Computed values

Ce2Cu2Zn(001) surface (space group No. 12)
functional: r2SCAN
work function: 3.91 eV

NbSi (space group No. 63)
functional: PBEsol
formation energy: -0.64 eV per atom